First-principles data

r²SCAN+rVV10 run on RbNaCdSe2 (space group I-4m2), temperature: 300 finished: κL along the highest-κ direction at 300 K (r2SCAN, BTE) = 1.24 W/(m K), directionally averaged lattice thermal conductivity κl at 300 K for a monoisotopic composition (Peierls–Boltzmann equation, r2SCAN) = 1.05 W/(m K), four-phonon scattering fraction for heat-carrying modes at 300 K from the Boltzmann transport equation with r2SCAN = 25 %, phonon mean-free-path at a normalised accumulated thermal conductivity of 0.5 at 300 K (Peierls–Boltzmann equation, r²SCAN) = 12.8 nm